Task: estimate the r²SCAN result for Ba₂HfS₈SnSr₂ in Pm (remark: doubtful: the cell and its end members may not have kept one structure).
Answer: energy of mixing from BaSrSnS4 and BaSrHfS4 in the P21/m structure 0.490 meV/atom